| Crystal | Space group | System | Functional | Remark | Result |
|---|---|---|---|---|---|
| MgHf5Ir6 (001) surface | Immm, No. 71 | 6.5 Å slab | HSE06 | - | computed band gap 0.00 eV |
| PtNi5 (110) surface | P4/mmm, No. 123 | 3.6 Å slab | r²SCAN+rVV10 | - | net moment 0.74 μB/atom |
| BaCdOSe | P63mc, No. 186 | copper substituting for cadmium, 1 out of 8 | r²SCAN+D4 | - | substitution energy 1.79 eV |
| Pd2AuCuSn4 | P-3m1 | - | PET-MAD-S 1.6 (machine-learned potential) | - | volume 20.4 Å³/atom |
| PbB2Se4 (100) surface | I422, No. 97 | 11.1 Å slab | HSE06 | - | electron affinity 3.76 eV |
| Sc10HfZrAg8 | I4/mmm, No. 139 | - | PET-MAD-S 1.6 (machine-learned potential) | - | shear modulus (Hill average) 35.93 GPa; Young's modulus (Hill average) 92.85 GPa; highest zone-centre vibration of the computed cell 229.8 cm⁻¹; energy of mixing from Sc5HfAg4 and Sc5ZrAg4 in the P4/mmm structure 0.062 meV/atom; Poisson's ratio (Hill average) 0.292; longitudinal speed of sound in a polycrystal 4.396 km/s |
| V2O5 | P-1 | Lu substituting for V (5-fold site), 1 in 8 | r²SCAN+rVV10 | doubtful: it includes the strain energy of another functional's geometry | substitution energy 1.12 eV |
| KNaPdS2 (010) surface | Cmc21, No. 36 | 22.0 Å slab | r2SCAN | - | computed smallest direct gap 0.798 eV |
| CoRe2O8 | P-3, No. 147 | neutral rhenium vacancy, 33-atom host supercell | r²SCAN+rVV10 | - | density of states within about 0.4 eV of the Fermi level 0.181 states/eV per atom; spin polarisation near the Fermi level -94.79 %; net spin moment of the cell 10 μB; largest spin moment on one atom 2.775 μB |
| Pb4ZnSn3Se4Te4 | C2/m | - | PBEsol | - | volume 29.0 Å³/atom |
| glaserite-type K3ScV2O8 | - | barium substituting for potassium (12-fold site), x_Ba = 16.7% | PBEsol | doubtful: the moment doesn't fit the electron count, so bands are partly filled on this k-mesh | net spin moment of the cell 0.628 μB; largest spin moment on one atom 0.133 μB |
| Y6Ge2BiTe3 | C2/m, No. 12 | neutral antisite bismuth on the tellurium sublattice (site 1 of 2), 36-atom host supercell | r²SCAN+SOC | - | density of states within about 0.4 eV of the Fermi level 0.196 states/eV per atom |